- α-cristobalite SiO2(101) with 4.9 single silanols per nm², band of the antisymmetric Si-C stretch of CH3 bonded to Si (mixed with the rock of CH3 bonded to Si; one mode per cell) at the reacting site after the step O-H* + SiMe3(NMe2) → O-SiMe3* + HNMe2, 1.6 nm² cell: r2SCAN+rVV10 (remark: not checked against measurements; the product may have lower forms; less sure, as it couples to atoms that were held) out-of-plane IR intensity per cell 0.0 km/mol